Simulation summary

Task: estimate the r2SCAN result for La1 Mn2 in Fd-3m (constrained to the LaAl2 lattice).
Answer: N(E) within ~0.2 eV of EF 1.356 states/eV per atom, spin polarization P close to the Fermi level -39.66 %, elastic stiffness constant C11 23.42 GPa, elastic stiffness constant C12 -4.79 GPa, elastic stiffness constant C44 -10.24 GPa and maximum site-projected spin moment 3.914 μB

Task: estimate the r2SCAN result for Cu1 Ni2 Se6 in C2/m (+2% [010] uniaxial strain, lateral dimensions fixed) (remark: doubtful: it relaxed to a cell whose proportions differ from the given one's by over 8%).
Answer: N(E) within ~0.2 eV of EF 0.444 states/eV per atom, energy difference ΔE with respect to the unstrained lattice 3.322 meV atom⁻¹ and longitudinal stress in uniaxial tension (+) or compression (−) 2.722 GPa

Q: What does LDA give for InGa4As3Sb2 in R3m?
A: The N(E) within ~0.2 eV of EF is 0.029 states/eV per atom.

Q: What does MS1 give for Ir2 Mo3 V4 in P-3m1 (at a pressure of 8 GPa)?
A: The N(E) within ~0.2 eV of EF is 0.834 states/eV per atom.

Q: What does vdW-DF3-opt2 give for Zr2PbP in P63/mmc (remark: doubtful: the average over energy may be far from the value at the Fermi level itself, and can even change the other way)?
A: The N(E) within ~0.2 eV of EF is 0.747 states/eV per atom.

Q: What does HSE12s give for Co2 Cu1 Ga4 Ir1 in R-3m (remark: doubtful: a missing or small moment may come from starting with too little spin, or none)?
A: The N(E) within ~0.2 eV of EF is 0.432 states/eV per atom.

Q: What does PBEsol give for P1 Pd3 Pt1 in C2/m?
A: The N(E) within ~0.2 eV of EF is 0.431 states/eV per atom.

Q: What does AM05 give for Ag2 Au3 In1 in C2?
A: The N(E) within ~0.2 eV of EF is 0.323 states/eV per atom.

Q: What does r2SCAN give for Ni1 Ti2 Zn5 in I4/mmm (-1% biaxial strain parallel to (110))?
A: The N(E) within ~0.2 eV of EF is 0.657 states/eV per atom, the energy difference ΔE with respect to the unstrained lattice is 1.039 meV atom⁻¹ and the mean in-plane stress σ∥ (positive = tensile) is -1.235 GPa.

Task: estimate the PBEsol result for C2 Co1 Hf1 in P4/nmm.
Answer: N(E) within ~0.2 eV of EF 0.445 states/eV per atom

Task: estimate the r2SCAN result for full-Heusler LuNi2Sn (constrained to the UNi2Sn lattice).
Answer: N(E) within ~0.2 eV of EF 0.626 states/eV per atom, Fermi velocity averaged over the Fermi surface 4.059 10⁵ m/s and maximum site-projected spin moment 0.000 μB

Q: What does r2SCAN give for Cd3 Zr1 in Pm-3m?
A: The N(E) within ~0.2 eV of EF is 0.777 states/eV per atom, the Fermi velocity averaged over the Fermi surface is 4.134 10⁵ m/s, the Hill shear modulus is 33.46 GPa, the Hill Young's modulus EH is 88.83 GPa, the elastic stiffness constant C11 is 106.3 GPa and the elastic stiffness constant C12 is 75.56 GPa.

Task: estimate the r2SCAN result for niobium(II) sulfide in P-6m2 (+2.25% biaxial strain parallel to (0001)).
Answer: N(E) within ~0.2 eV of EF 0.649 states/eV per atom, Fermi velocity averaged over the Fermi surface 5.365 10⁵ m/s, energy difference ΔE with respect to the unstrained lattice 15.76 meV atom⁻¹ and mean in-plane stress σ∥ (positive = tensile) 6.813 GPa

Q: What does rev-vdW-DF2 give for Mo3Ga2 in P4/mbm (on the lattice of Mo3Al2)?
A: The N(E) within ~0.2 eV of EF is 0.763 states/eV per atom.

Q: What does LDA give for Co4 Ir1 in I4/m?
A: The N(E) within ~0.2 eV of EF is 1.649 states/eV per atom, the spin polarization P close to the Fermi level is -3.25 % and the maximum site-projected spin moment is 1.275 μB.

Q: What does rSCAN give for SrFeHgGa2 in P4/mmm (remark: not the ground state; doubtful)?
A: The N(E) within ~0.2 eV of EF is 0.352 states/eV per atom.

Task: estimate the PBEsol result for Co3 Fe1 V2 in C2 (+1.5% biaxial strain parallel to (001)).
Answer: N(E) within ~0.2 eV of EF 1.216 states/eV per atom, spin polarization P close to the Fermi level -26.33 %, maximum site-projected spin moment 1.889 μB and mean in-plane stress σ∥ (positive = tensile) 6.189 GPa

Task: estimate the LDA result for Ca4Se3 in R-3m.
Answer: N(E) within ~0.2 eV of EF 0.190 states/eV per atom

Task: estimate the HSE06 result for Bi4 Cd5 Sr1 in P-3m1 ([11-20] axis strained uniaxially by -0.5%).
Answer: N(E) within ~0.2 eV of EF 0.182 states/eV per atom

Task: estimate the optPBE-vdW result for Co4 Ta5 W1 in P4/mmm (at a pressure of 3 GPa).
Answer: N(E) within ~0.2 eV of EF 1.067 states/eV per atom

Q: What does PBEsol give for Cu2O in P42/mnm?
A: The N(E) within ~0.2 eV of EF is 0.143 states/eV per atom.

Q: What does optPBE-vdW give for Hf4 Mn5 W1 in P4/mmm?
A: The N(E) within ~0.2 eV of EF is 0.995 states/eV per atom and the maximum site-projected spin moment is 0.000 μB.

Task: estimate the r2SCAN+rVV10 result for Pt1 Yb1 in Pm-3m (+2.4% biaxial strain parallel to (111)).
Answer: N(E) within ~0.2 eV of EF 0.234 states/eV per atom, Fermi velocity averaged over the Fermi surface 3.124 10⁵ m/s, energy difference ΔE with respect to the unstrained lattice 11.98 meV atom⁻¹ and mean in-plane stress σ∥ (positive = tensile) 3.956 GPa

Q: What does PBEsol give for As1 Cs1 Cu1 in C2/m ((100) in-plane biaxial strain of -1.5%, no out-of-plane cell relaxation)?
A: The N(E) within ~0.2 eV of EF is 0.675 states/eV per atom.

Q: What does PBEsol give for Co1 Cu6 in R-3m?
A: The N(E) within ~0.2 eV of EF is 0.487 states/eV per atom, the spin polarization P close to the Fermi level is -34.50 % and the maximum site-projected spin moment is 1.494 μB.

Q: What does PBEsol give for Nb1 Ti1 Zn4 in F-43m (-1.5% biaxial strain parallel to (001))?
A: The N(E) within ~0.2 eV of EF is 1.080 states/eV per atom, the energy difference ΔE with respect to the unstrained lattice is 6.169 meV atom⁻¹ and the mean in-plane stress σ∥ (positive = tensile) is -4.307 GPa.

Q: What does SCAN give for Sc5Pt4Sn in P4/mmm (+2.4% uniaxial strain along [100])?
A: The N(E) within ~0.2 eV of EF is 0.547 states/eV per atom.

Task: estimate the AM05 result for Ru2Te3 in R-3.
Answer: N(E) within ~0.2 eV of EF 0.788 states/eV per atom

Task: estimate the PBEsol+SOC result for Rh5Au in P4/mmm (on the lattice of Rh5Ni).
Answer: N(E) within ~0.2 eV of EF 1.182 states/eV per atom

Q: What does BEEF-vdW give for Ru4 Sb1 Ti3 in R-3m?
A: The N(E) within ~0.2 eV of EF is 0.811 states/eV per atom.

Q: What does r2SCAN+SOC give for Rh2Cu3Pt3 in C222?
A: The N(E) within ~0.2 eV of EF is 1.116 states/eV per atom.

Q: What does r2SCAN give for Ni1 Si3 Zr1 in Cmmm (at a pressure of 6 GPa)?
A: The N(E) within ~0.2 eV of EF is 0.195 states/eV per atom.